A neutral sulfur vacancy (site 4 of 4) in Mo2 S2 Se1 Te1 in P3m1, #156 (pure-element reservoirs, 36-atom supercell) was studied in rev-vdW-DF2, where its defect formation energy equals 3.50 eV.